Relaxed structures from a DFT study of these cases:
- an O vacancy with added F near the interface of Al2O3 on In-terminated InP(001)
- an O vacancy near the interface of Al2O3 on In-terminated InP(001)

They can include metastable forms and reference structures, such as a clean host or a free molecule. Learned potentials proposed many of the starting structures, and made any amorphous part.

A periodic cell (Al58FH2In56O97P48, charge -1), relaxed in HSE06:
262
Lattice="11.8136 0 0 0 11.8136 0 0.3338 0.4991 31.6408" pbc="T T T"
In 6.455 5.754 0.008
In 0.53 0.16 0.083
O 7.88 10.829 0.11
In 8.992 3.099 0.15
In 2.766 3.349 0.23
In 11.5 6.346 0.169
In 6.087 0.047 0.443
In 8.933 9.244 0.927
In 2.95 9.113 0.979
P 4.542 4.767 1.547
P 7.438 1.792 1.691
P 10.309 4.675 1.688
P 1.567 1.736 1.814
P 1.379 7.435 1.829
P 7.332 7.496 1.778
P 10.661 10.79 1.858
P 4.565 10.647 2.037
In 5.919 3.283 3.137
In 8.986 0.322 3.201
In 11.838 3.214 3.179
In 3.079 6.087 3.208
In 8.868 6.102 3.256
In 0.066 9.122 3.312
In 2.993 0.343 3.381
In 5.99 9.001 3.37
P 4.564 1.786 4.724
P 10.392 1.785 4.73
P 1.566 4.63 4.665
P 7.405 4.642 4.723
P 10.388 7.587 4.699
P 7.524 10.578 4.665
P 4.44 7.586 4.766
P 1.575 10.565 4.773
In 6.021 0.228 6.16
In 11.862 0.251 6.177
In 3.025 3.192 6.2
In 8.904 3.205 6.219
In 0.095 6.124 6.156
In 5.965 6.125 6.214
In 8.949 9.092 6.185
In 3.022 9.098 6.26
P 1.552 1.698 7.643
P 10.424 4.668 7.647
P 7.458 7.621 7.641
P 10.415 10.567 7.648
P 7.463 1.692 7.672
P 4.495 4.652 7.672
P 1.537 7.595 7.669
P 4.536 10.582 7.655
In 3.027 0.225 9.134
In 8.944 0.212 9.15
In 5.976 3.172 9.143
In 11.884 3.163 9.13
In 3.024 6.123 9.146
In 8.95 6.151 9.122
In 5.99 9.086 9.141
In 11.873 9.082 9.139
P 4.498 1.7 10.596
P 10.435 1.673 10.607
P 1.542 4.644 10.587
P 7.477 4.662 10.571
P 4.529 7.577 10.591
P 10.413 7.606 10.612
P 7.466 10.548 10.604
P 1.541 10.556 10.588
In 8.953 3.181 12.049
In 3.012 9.044 12.028
In 5.998 0.236 12.071
In 3.008 3.168 12.071
In 6.026 6.122 12.097
In 11.888 6.106 12.086
In 8.929 9.071 12.103
In 11.884 11.996 12.136
P 4.5 10.517 13.439
P 1.551 1.714 13.546
P 7.482 1.727 13.505
P 4.54 4.609 13.523
P 10.424 4.622 13.542
P 1.568 7.576 13.528
P 7.497 7.574 13.6
P 10.364 10.53 13.584
In 3.005 11.937 14.933
In 5.989 3.122 15.035
In 3.108 6.129 14.964
In 11.869 9.015 15.035
In 5.984 9.138 14.968
In 8.971 0.333 15.074
In 11.785 3.069 15.081
In 8.958 6.024 15.083
P 4.736 1.354 16.42
P 1.645 4.602 16.394
P 1.363 10.691 16.363
P 7.339 10.703 16.422
P 4.618 7.573 16.473
P 10.518 1.555 16.625
P 7.448 4.577 16.598
P 10.51 7.384 16.594
In 2.882 9.071 17.45
In 3.23 2.978 17.46
In 8.962 9.151 17.541
In 8.99 2.98 18.018
In 6.424 6.475 17.954
In 0.484 6.039 18.142
O 1.449 7.815 18.388
In 6.293 12.058 18.502
O 9.948 10.588 18.634
F 1.547 2.395 18.743
O 7.417 8.137 18.664
In 11.969 11.615 18.884
O 7.864 1.538 19.16
O 4.407 3.181 19.165
H 9.671 4.101 19.164
O 2.468 10.073 19.267
O 3.366 5.867 19.661
O 4.487 0.429 19.81
Al 1.261 8.776 19.841
O 7.47 10.701 19.815
O 0.557 4.715 19.872
O 6.048 5.753 19.943
O 5.023 9.46 19.905
Al 4.592 4.715 19.961
Al 6.697 9.13 19.967
Al 9.213 10.797 20.18
Al 1.046 3.049 20.258
Al 3.801 10.626 20.285
O 11.798 9.772 20.419
Al 4.363 2.081 20.711
O 11.75 7.238 20.653
Al 7.944 1.517 20.956
O 11.377 2.469 21.02
O 6.208 2.156 21.141
Al 3.094 6.73 21.109
O 2.527 2.909 21.216
O 2.332 8.258 21.153
O 9.586 0.444 21.261
Al 0.355 5.702 21.316
O 9.355 9.487 21.343
O 7.031 8.12 21.427
Al 6.113 6.618 21.528
Al 10.957 8.608 21.537
O 4.71 3.978 21.583
O 8.496 3.111 21.706
O 3.047 10.636 21.985
Al 11.263 0.955 22.111
Al 10.217 3.372 22.098
Al 6.598 3.671 22.134
O 2.028 5.632 22.085
O 4.483 6.812 22.173
O 7.365 12.087 22.223
O 10.869 5.004 22.345
O 4.224 1.126 22.362
Al 3.017 4.083 22.553
O 6.871 5.405 22.569
Al 8.376 8.55 22.601
Al 2.102 9.223 22.617
O 1.178 0.911 22.664
O 9.86 7.524 22.661
Al 5.911 1.083 22.827
O 0.31 9.04 22.885
Al 2.799 12.069 23.039
Al 8.889 11.562 23.097
O 10.758 11.48 23.319
O 10.859 2.309 23.405
O 6.43 2.687 23.589
Al 10.208 6.129 23.643
O 1.573 3.745 23.78
O 2.883 8.142 23.814
O 8.511 9.966 23.784
O 4.084 4.742 23.87
Al 3.779 6.571 23.958
O 7.575 7.711 24.029
Al 1.147 2.057 24.056
Al 11.785 10.288 24.077
O 8.767 1.139 24.237
Al 7.206 6.022 24.233
O 1.808 10.428 24.296
O 8.913 5.234 24.434
O 6.097 0.451 24.61
O 2.788 1.261 24.572
O 11.688 6.387 24.604
Al 7.248 1.777 24.832
Al 1.145 5.134 24.867
O 5.269 6.829 24.873
Al 10.234 1.69 25.139
Al 2.412 9.027 25.258
Al 8.174 8.968 25.254
O 12.028 1.494 25.428
Al 4.998 4.616 25.379
O 6.751 4.787 25.415
O 2.582 5.971 25.39
O 10.974 9.62 25.478
O 6.35 9.591 25.571
O 9.445 7.619 25.734
Al 8.478 4.177 25.899
Al 11.364 7.808 25.867
O 10.174 3.367 25.985
Al 5.402 8.181 26.032
Al 3.7 1.434 26.092
O 4.6 3.009 26.133
Al 6.066 11.257 26.081
O 7.787 2.547 26.263
O 1.246 8.361 26.376
O 3.736 8.785 26.374
O 9.721 0.519 26.536
O 1.01 4.317 26.456
O 4.559 11.845 26.768
O 8.571 9.757 26.867
Al 10.245 10.564 26.917
Al 0.734 1.032 27.018
O 4.482 5.363 27.017
Al 2.601 5.124 27.139
O 11.094 6.594 27.204
Al 9.331 6.69 27.225
O 6.547 7.49 27.244
O 2.38 1.482 27.313
Al 11.385 3.644 27.254
O 12.059 11.232 27.257
O 8.642 5.098 27.437
O 6.926 12.127 27.417
Al 8.404 1.342 27.613
Al 2.596 8.123 27.745
Al 4.803 3.688 27.885
O 11.524 2.051 28.059
O 1.921 6.465 28.107
Al 7.65 8.899 28.229
Al 5.542 6.366 28.267
O 3.063 3.832 28.362
O 10.804 9.493 28.439
Al 5.379 12.21 28.544
O 4.878 2.116 28.616
O 6.152 4.67 28.638
Al 12.084 6.184 28.565
O 8.844 7.522 28.64
O 4.144 7.577 28.55
O 6.085 9.725 28.61
O 8.559 2.735 28.764
O 11.664 4.483 28.828
O 2.002 9.572 28.848
Al 0.413 10.419 28.782
Al 3.061 1.974 28.948
Al 7.879 4.309 28.909
O 9.202 12.186 29.069
O 3.686 11.996 29.346
Al 10.66 1.272 29.433
Al 5.175 8.594 29.557
Al 10.001 8.448 29.672
O 8.467 9.585 29.73
O 11.486 7.17 29.813
O 6.115 7.132 29.932
O 11.795 11.761 29.91
Al 3.03 10.546 29.963
Al 8.033 11.242 29.994
O 6.441 12.07 30.029
O 1.727 2.19 30.137
Al 0.566 3.534 30.18
O 8.115 4.877 30.621
O 10.902 2.54 30.728
O 4.179 9.416 30.701
H 4.256 3.059 30.83
O 1.291 4.77 31.199
O 10.345 8.466 31.424
O 2.12 10.865 31.422

A periodic cell (Al58FH2In56O97P48, charge -1), relaxed in HSE06:
262
Lattice="11.8136 0 0 0 11.8136 0 0.3338 0.4991 31.6408" pbc="T T T"
In 6.456 5.756 0.007
In 0.535 0.153 0.087
O 7.888 10.827 0.114
In 8.995 3.1 0.152
In 2.768 3.352 0.235
In 11.499 6.349 0.171
In 6.094 0.045 0.447
In 8.942 9.244 0.936
In 2.957 9.109 0.983
P 4.543 4.774 1.543
P 7.44 1.796 1.69
P 10.311 4.678 1.688
P 1.567 1.739 1.814
P 1.38 7.437 1.829
P 7.333 7.5 1.775
P 10.665 10.796 1.859
P 4.566 10.651 2.036
In 5.923 3.291 3.135
In 8.991 0.331 3.203
In 11.843 3.221 3.179
In 3.083 6.093 3.208
In 8.871 6.11 3.255
In 0.073 9.13 3.312
In 2.996 0.351 3.381
In 5.994 9.008 3.37
P 4.567 1.797 4.718
P 10.395 1.797 4.729
P 1.57 4.641 4.662
P 7.406 4.653 4.718
P 10.389 7.6 4.693
P 7.527 10.589 4.661
P 4.442 7.597 4.763
P 1.578 10.577 4.771
In 0.1 6.143 6.148
In 6.026 0.244 6.155
In 11.867 0.265 6.176
In 3.031 3.205 6.195
In 8.909 3.222 6.216
In 5.971 6.14 6.212
In 8.955 9.107 6.183
In 3.026 9.113 6.258
P 1.558 1.715 7.638
P 10.43 4.691 7.636
P 7.463 7.639 7.637
P 4.539 10.602 7.646
P 10.417 10.585 7.646
P 7.465 1.712 7.664
P 4.499 4.667 7.665
P 1.535 7.616 7.663
In 3.034 0.244 9.13
In 8.95 0.239 9.144
In 5.983 3.193 9.139
In 11.892 3.19 9.119
In 3.027 6.143 9.132
In 8.964 6.177 9.118
In 5.995 9.11 9.132
In 11.876 9.104 9.14
P 4.501 1.724 10.591
P 10.44 1.71 10.591
P 1.549 4.67 10.578
P 7.491 4.683 10.558
P 4.529 7.6 10.57
P 10.419 7.631 10.617
P 1.545 10.584 10.584
P 7.467 10.578 10.589
In 8.97 3.217 12.048
In 3.012 9.058 12.015
In 11.89 0.227 12.12
In 6.006 0.265 12.065
In 3.014 3.199 12.065
In 11.905 6.131 12.089
In 6.038 6.152 12.065
In 8.93 9.111 12.097
P 4.498 10.54 13.417
P 7.498 1.755 13.494
P 4.572 4.631 13.498
P 10.422 4.671 13.548
P 1.57 7.613 13.533
P 1.545 1.763 13.551
P 7.481 7.612 13.569
P 10.368 10.587 13.557
In 3.158 6.173 14.92
In 2.997 11.953 14.903
In 6.023 3.158 15.028
In 11.806 9.033 15.032
In 5.993 9.178 14.953
In 8.971 0.356 15.072
In 11.741 3.093 15.086
In 9.003 6.155 15.087
P 1.774 4.549 16.346
P 1.338 10.732 16.335
P 4.815 1.297 16.367
P 7.358 10.713 16.427
P 4.617 7.617 16.47
P 10.505 1.585 16.647
P 7.488 4.621 16.574
P 10.576 7.419 16.594
In 3.292 2.862 17.41
In 2.879 9.145 17.418
In 9.012 9.145 17.487
In 6.451 6.505 17.915
In 8.982 3.017 18.044
In 1.335 5.827 18.405
O 1.495 7.828 18.385
In 6.322 12.039 18.497
O 7.433 8.155 18.646
O 9.942 10.614 18.621
F 1.584 2.404 18.747
In 11.949 11.628 18.869
O 7.856 1.543 19.17
O 4.376 3.186 19.16
H 9.614 4.076 19.265
O 2.467 10.101 19.264
O 3.225 5.837 19.674
O 4.493 0.432 19.805
Al 1.279 8.793 19.836
O 7.474 10.702 19.838
O 5.939 5.814 19.905
O 5.029 9.462 19.898
O 0.622 4.63 19.979
Al 4.547 4.714 19.952
Al 6.706 9.127 19.954
Al 9.223 10.773 20.178
Al 1.059 2.943 20.304
Al 3.809 10.629 20.284
O 11.785 9.745 20.397
Al 4.361 2.067 20.713
O 11.825 7.205 20.722
Al 7.93 1.5 20.96
O 11.361 2.429 21.044
O 6.196 2.163 21.149
O 2.361 8.282 21.148
O 2.547 2.852 21.249
Al 3.06 6.734 21.172
O 9.576 0.415 21.284
O 9.366 9.453 21.329
Al 0.346 5.659 21.38
O 7.03 8.109 21.416
Al 6.101 6.617 21.515
Al 10.973 8.576 21.534
O 4.691 3.998 21.573
O 8.483 3.088 21.73
O 3.054 10.636 21.989
Al 11.249 0.926 22.133
Al 10.202 3.343 22.119
Al 6.602 3.66 22.145
O 2.037 5.617 22.142
O 4.476 6.787 22.172
O 7.35 12.084 22.234
O 4.226 1.116 22.371
O 10.851 4.972 22.379
Al 3.023 4.051 22.577
O 6.865 5.4 22.551
Al 8.382 8.532 22.588
Al 2.107 9.229 22.627
O 1.169 0.888 22.678
O 9.865 7.503 22.662
Al 5.904 1.074 22.844
O 0.315 9.044 22.879
Al 2.801 12.064 23.043
Al 8.878 11.553 23.101
O 10.748 11.465 23.344
O 10.853 2.286 23.424
O 6.416 2.682 23.603
Al 10.192 6.119 23.663
O 1.57 3.721 23.789
O 2.88 8.121 23.811
O 8.508 9.95 23.773
O 4.091 4.713 23.885
Al 3.771 6.545 23.978
O 7.578 7.696 24.019
Al 1.138 2.035 24.07
Al 11.785 10.273 24.085
O 8.756 1.126 24.247
Al 7.182 6.014 24.231
O 1.812 10.409 24.302
O 8.894 5.22 24.439
O 6.088 0.443 24.623
O 2.785 1.244 24.581
O 11.685 6.37 24.608
Al 7.24 1.768 24.845
Al 1.14 5.116 24.872
O 5.276 6.826 24.858
Al 10.227 1.673 25.151
Al 8.174 8.954 25.244
Al 2.412 9.005 25.26
O 12.022 1.479 25.442
Al 5.001 4.566 25.388
O 6.744 4.771 25.414
O 2.579 5.955 25.391
O 10.974 9.601 25.484
O 6.351 9.579 25.565
O 9.446 7.6 25.726
Al 8.471 4.166 25.903
Al 11.364 7.792 25.871
O 10.169 3.355 25.991
Al 5.403 8.17 26.027
Al 3.696 1.406 26.103
O 4.604 2.974 26.146
Al 6.066 11.241 26.09
O 7.781 2.538 26.273
O 1.246 8.342 26.378
O 3.736 8.763 26.373
O 9.716 0.504 26.544
O 1.009 4.301 26.459
O 4.557 11.819 26.779
O 8.569 9.74 26.861
Al 10.242 10.549 26.92
Al 0.732 1.016 27.031
O 4.48 5.339 27.011
Al 2.598 5.106 27.144
O 11.09 6.581 27.208
Al 9.327 6.679 27.224
O 6.544 7.475 27.239
O 2.379 1.463 27.322
Al 11.382 3.629 27.258
O 12.057 11.215 27.259
O 8.635 5.089 27.439
O 6.925 12.115 27.422
Al 8.401 1.332 27.623
Al 2.594 8.106 27.748
Al 4.801 3.668 27.897
O 11.521 2.038 28.066
O 1.917 6.448 28.108
Al 7.644 8.889 28.225
Al 5.54 6.353 28.265
O 3.061 3.815 28.366
O 10.798 9.484 28.441
O 4.877 2.097 28.629
O 6.147 4.657 28.642
Al 12.08 6.171 28.57
O 8.84 7.515 28.637
O 4.141 7.557 28.551
O 6.073 9.713 28.595
Al 5.377 12.188 28.552
O 8.553 2.726 28.771
O 11.662 4.471 28.831
Al 0.409 10.405 28.787
Al 7.876 4.302 28.915
O 1.998 9.555 28.85
Al 3.06 1.955 28.957
O 9.202 12.179 29.076
Al 10.661 1.261 29.443
O 3.682 11.979 29.352
Al 5.171 8.582 29.552
Al 9.993 8.44 29.672
O 8.456 9.576 29.726
O 11.479 7.16 29.814
O 6.12 7.126 29.924
O 11.796 11.749 29.913
Al 3.025 10.529 29.966
Al 8.036 11.233 30.001
O 6.44 12.05 30.034
O 1.724 2.177 30.14
Al 0.567 3.525 30.185
O 8.116 4.876 30.621
O 10.903 2.533 30.733
O 4.178 9.401 30.7
H 4.252 3.058 30.832
O 1.293 4.767 31.195
O 10.345 8.468 31.423
O 2.118 10.852 31.424

A periodic cell (Al58FH2In56O98P48, charge -1), relaxed in r2SCAN:
263
Lattice="11.8136 0 0 0 11.8136 0 0.3338 0.4991 31.6408" pbc="T T T"
In 0.544 0.148 0.074
In 8.978 3.049 0.11
O 7.91 10.869 0.109
In 2.762 3.328 0.223
In 11.513 6.288 0.153
In 6.081 0.031 0.475
In 8.928 9.24 0.885
In 2.954 9.073 0.992
P 4.524 4.775 1.552
P 7.424 1.794 1.707
P 10.277 4.644 1.681
P 1.557 1.73 1.83
P 1.36 7.407 1.838
P 7.316 7.503 1.762
P 10.656 10.786 1.846
P 4.548 10.631 2.061
In 5.899 3.292 3.138
In 8.978 0.312 3.191
In 11.814 3.208 3.177
In 3.064 6.079 3.221
In 8.849 6.099 3.237
In 0.051 9.114 3.299
In 2.975 0.335 3.394
In 5.982 8.988 3.379
P 4.546 1.79 4.74
P 10.37 1.781 4.746
P 1.542 4.625 4.683
P 7.383 4.653 4.736
P 10.364 7.587 4.703
P 7.51 10.58 4.679
P 4.421 7.586 4.789
P 1.548 10.562 4.792
In 6.005 0.233 6.166
In 11.84 0.254 6.193
In 3.003 3.192 6.214
In 8.881 3.21 6.223
In 0.072 6.13 6.16
In 5.944 6.128 6.233
In 8.93 9.091 6.195
In 3.002 9.105 6.272
P 1.525 1.709 7.677
P 7.436 1.704 7.695
P 4.466 4.659 7.703
P 10.394 4.68 7.666
P 1.509 7.606 7.689
P 7.431 7.633 7.672
P 4.512 10.596 7.678
P 10.386 10.572 7.677
In 8.92 6.159 9.144
In 3.006 0.236 9.157
In 8.916 0.226 9.168
In 5.952 3.183 9.166
In 11.855 3.187 9.151
In 2.992 6.137 9.165
In 5.958 9.101 9.165
In 11.847 9.09 9.16
P 4.47 1.717 10.637
P 10.397 1.701 10.637
P 1.497 4.682 10.63
P 7.443 4.679 10.613
P 4.488 7.596 10.628
P 10.389 7.609 10.647
P 1.505 10.578 10.622
P 7.436 10.565 10.639
In 5.979 0.26 12.107
In 2.975 3.204 12.087
In 8.925 3.209 12.09
In 5.98 6.14 12.131
In 2.958 9.053 12.059
In 8.898 9.073 12.116
In 11.851 0.219 12.153
In 11.847 6.13 12.157
P 4.457 10.533 13.46
P 1.486 1.777 13.577
P 7.454 1.764 13.561
P 4.476 4.647 13.562
P 10.384 4.634 13.632
P 1.504 7.632 13.615
P 7.489 7.571 13.63
P 10.333 10.549 13.604
In 3.024 0.244 14.895
In 2.986 6.097 15.035
In 5.987 9.16 14.957
In 8.905 0.292 15.073
In 5.924 3.169 15.074
In 11.737 9.014 15.114
In 11.819 3.173 15.187
In 8.933 6.058 15.183
P 1.379 10.738 16.328
P 4.627 1.453 16.433
P 4.601 7.562 16.405
P 7.274 10.749 16.454
P 7.419 4.544 16.645
P 1.55 4.681 16.576
P 10.386 1.632 16.672
P 10.475 7.432 16.733
In 2.942 9.094 17.377
In 3.01 2.894 17.646
In 8.807 9.103 17.555
In 6.295 6.406 17.953
In 0.3 0.379 18.205
In 8.804 2.932 18.226
O 1.446 7.95 18.297
In 6.048 0.327 18.475
In 0.489 6.139 18.472
O 7.259 8.093 18.578
O 1.455 2.002 18.757
O 7.819 1.286 19.147
O 4.379 3.324 19.112
O 2.629 10.141 19.197
H 9.549 4.045 19.315
O 8.562 10.215 19.359
O 3.289 5.972 19.639
O 4.29 0.679 19.688
Al 1.274 9.004 19.688
O 5.574 10.226 19.775
O 0.625 4.557 19.888
O 5.993 5.821 19.943
Al 7.076 9.268 19.909
O 11.377 9.331 19.95
Al 4.519 4.808 19.979
O 11.478 11.775 20.13
Al 1.067 2.882 20.229
Al 3.894 10.85 20.246
Al 10.025 10.666 20.344
O 11.664 6.904 20.594
Al 4.395 2.218 20.726
O 6.252 2.346 20.879
Al 7.83 1.422 21.006
O 11.357 2.428 21
O 2.195 8.292 21.033
Al 3.011 6.778 21.127
O 2.528 2.93 21.196
O 9.413 0.406 21.356
Al 0.378 5.458 21.381
O 7.098 8.204 21.374
Al 6.136 6.678 21.525
Al 10.92 8.313 21.461
O 4.658 4.027 21.576
O 9.522 9.495 21.577
O 8.488 3.016 21.776
O 2.988 10.644 21.796
Al 11.372 0.784 21.852
Al 10.214 3.212 22.149
Al 6.576 3.609 22.122
O 2.037 5.625 22.12
O 4.471 6.877 22.113
O 7.143 11.987 22.214
O 4.241 1.226 22.266
O 10.87 4.854 22.401
O 6.842 5.401 22.549
O 1.255 0.846 22.589
Al 3.016 4.039 22.567
O 9.819 7.359 22.616
O 0.287 9.033 22.649
Al 2.104 9.247 22.551
Al 8.428 8.551 22.663
Al 8.871 11.552 23.027
Al 2.932 12.016 23.047
Al 5.694 0.689 23.135
O 10.788 11.45 23.212
O 10.989 2.269 23.441
O 6.316 2.565 23.541
Al 10.197 6.001 23.634
O 2.84 8.092 23.73
F 4.456 11.162 23.737
O 1.582 3.709 23.764
O 8.493 9.986 23.836
O 4.093 4.725 23.875
Al 11.74 10.212 23.945
Al 1.083 1.995 23.967
Al 3.78 6.549 23.953
O 7.579 7.701 24.021
O 8.822 1.18 24.129
Al 7.149 6.014 24.233
O 1.752 10.328 24.187
O 8.876 5.206 24.456
O 2.775 1.253 24.57
O 11.67 6.349 24.585
O 6.315 0.433 24.821
Al 7.327 1.823 24.752
Al 1.146 5.095 24.845
O 5.291 6.856 24.817
Al 10.281 1.658 25.088
Al 2.393 8.98 25.194
Al 8.147 8.969 25.279
O 12.056 1.448 25.432
Al 4.994 4.472 25.361
O 6.725 4.733 25.395
O 2.567 5.97 25.37
O 10.97 9.576 25.398
O 6.368 9.566 25.631
O 9.418 7.616 25.755
Al 11.342 7.772 25.847
Al 8.479 4.152 25.905
O 10.183 3.343 25.979
Al 5.397 8.164 26.017
Al 3.676 1.354 26.09
O 4.588 2.924 26.166
Al 6.123 11.22 26.211
O 7.798 2.522 26.253
O 1.231 8.334 26.346
O 3.715 8.744 26.326
O 1.022 4.291 26.447
O 9.708 0.489 26.493
O 4.584 11.819 26.839
O 8.578 9.752 26.895
Al 10.256 10.539 26.865
Al 0.746 0.982 27.005
O 4.476 5.309 26.977
Al 2.598 5.1 27.119
Al 11.403 3.598 27.235
O 11.076 6.555 27.189
Al 9.31 6.668 27.229
O 6.546 7.446 27.229
O 12.049 11.182 27.232
O 2.384 1.424 27.344
O 8.617 5.077 27.439
Al 8.415 1.323 27.603
O 6.95 12.089 27.565
Al 2.586 8.097 27.704
Al 4.786 3.652 27.897
O 11.543 2.009 28.059
O 1.914 6.441 28.089
Al 5.531 6.33 28.235
Al 7.657 8.879 28.248
O 3.043 3.811 28.373
O 10.807 9.441 28.421
Al 12.077 6.153 28.541
O 4.139 7.549 28.517
O 6.133 4.642 28.64
O 6.086 9.684 28.62
Al 5.366 12.209 28.598
O 4.871 2.11 28.689
O 8.834 7.495 28.66
O 8.546 2.715 28.779
O 11.662 4.45 28.818
O 2.007 9.537 28.835
Al 0.413 10.37 28.758
Al 7.861 4.289 28.902
Al 3.052 1.943 28.963
O 9.227 12.167 29.069
Al 10.69 1.227 29.429
O 3.666 11.979 29.398
Al 5.159 8.555 29.55
Al 10.009 8.418 29.673
O 11.478 7.13 29.8
O 8.474 9.574 29.763
O 6.1 7.095 29.92
O 11.829 11.719 29.895
Al 3.013 10.509 29.974
Al 8.029 11.245 29.983
O 6.41 12.026 30.084
O 1.74 2.187 30.177
Al 0.563 3.522 30.174
O 8.113 4.865 30.612
O 10.921 2.498 30.731
O 4.167 9.372 30.706
H 4.301 3.037 30.885
O 1.274 4.768 31.204
O 10.364 8.434 31.432
O 2.105 10.818 31.445
In 6.787 6.235 31.637
